* SnTe2 in R-3m: SevenNet-0 (machine-learned potential) (remark: doubtful: it includes the strain energy of another functional's geometry) formation energy -0.17 eV/atom
* Zr6CO2 in P-31m: N12 (remark: doubtful: it includes the strain energy of another functional's geometry) formation energy -1.41 eV/atom
* AlB2-type ThSi2: GAM formation energy -0.83 eV/atom [experiment: formation enthalpy = -174.1 kJ/mol, or -0.6015 eV/atom (hexagonal, 298 K)]
* AlIn2Se3 in P1, sheet, 1 layer: r2SCAN+D3(BJ) formation energy -0.68 eV/atom